Formula  System  Theory  Remark  Result
gas-phase dissociative ionization e⁻ + AsH2(OMe) → AsH2 + OCH3⁺ (rearranged) + 2 e⁻  -  CCSD(T)//ωB97X-D3(BJ)  not checked against measurements  thermochemical onset at 0 K 10.01 eV
an antiparallel bilayer of SnS2 in AbC AcB stacking  under a vertical pressure of 4 GPa, sites lettered from the bottom, anions in capitals  rev-vdW-DF2  not checked against measurements  VBM relative to the vacuum level above -6.669 eV; energy of the conduction band bottom with the top-side vacuum level set to zero -5.500 eV